[SevenNet-l3i5 (machine-learned potential)] GaAlSb2 (Pmc21), (010) surface, 22.5 Å film: specific surface energy = 0.5 J m⁻²